Task: estimate the r²SCAN result for Ag1 Hf1 S4 Y1 in Imma (at 300 K).
Answer: frequency below which phonons contribute 50% of κL in 100 nm grains 41 cm⁻¹ and frequency below which phonons contribute 90% of κL in 100 nm grains 170 cm⁻¹

Task: estimate the r2SCAN+U result for K1 Ni1 O9 P3 in R3 (at 300 K).
Answer: frequency below which phonons contribute 50% of κL in 100 nm grains 77 cm⁻¹ and frequency below which phonons contribute 90% of κL in 100 nm grains 425 cm⁻¹

Q: What does r²SCAN give for olivine-type NaHoGeO4 (at 300 K)?
A: The frequency below which phonons contribute 50% of κL in 100 nm grains is 68 cm⁻¹ and the frequency below which phonons contribute 90% of κL in 100 nm grains is 179 cm⁻¹.

Q: What does r2SCAN+rVV10 give for Se4 V1 in C2/c (at 300 K)?
A: The frequency below which phonons contribute 50% of κL in 100 nm grains is 45 cm⁻¹ and the frequency below which phonons contribute 90% of κL in 100 nm grains is 87 cm⁻¹.

Q: What does r2SCAN+rVV10 give for Ca2 Se3 Sr1 in P-3m1 (at 300 K)?
A: The frequency below which phonons contribute 50% of κL in 100 nm grains is 90 cm⁻¹ and the frequency below which phonons contribute 90% of κL in 100 nm grains is 136 cm⁻¹.

Q: What does r2SCAN+rVV10 give for Ba6 P3 Sb1 in P21/m (at 300 K)?
A: The frequency below which phonons contribute 50% of κL in 100 nm grains is 38 cm⁻¹ and the frequency below which phonons contribute 90% of κL in 100 nm grains is 82 cm⁻¹.

Q: What does r²SCAN give for Cu1 Gd3 S7 Sn1 in P63 (at 600 K)?
A: The frequency below which phonons contribute 50% of κL in 100 nm grains is 34 cm⁻¹ and the frequency below which phonons contribute 90% of κL in 100 nm grains is 89 cm⁻¹.

Task: estimate the r²SCAN result for beta-lithium orthovanadate (at 300 K).
Answer: frequency below which phonons contribute 50% of κL in 100 nm grains 114 cm⁻¹ and frequency below which phonons contribute 90% of κL in 100 nm grains 260 cm⁻¹